First-principles data

At the r2SCAN ΔSCF on r2SCAN+rVV10 geometries level, a surface Ni atom (bonded to 4 Si, and to C of the adsorbate; 0.2 Å above the adsorbate-free surface's top heavy atom) beside intact adsorbed Cr(CO)6 on pristine NiSi(010) in the Pnma setting with b as the smallest lattice parameter (adsorption density 0.89 nm⁻²) (remark: its lab check passed, but had no case like this; the thin slab distorts; the surface is metastable, as it has a lower form; at best metastable, as a reacted form is lower) shows a Ni 2p3/2 core-level shift with respect to the substrate line of -0.75 eV, an initial-state term of ΔE_B(Ni 2p3/2) relative to the substrate line of -0.65 eV and a Ni 2p3/2 final-state shift vs. the substrate line of -0.10 eV.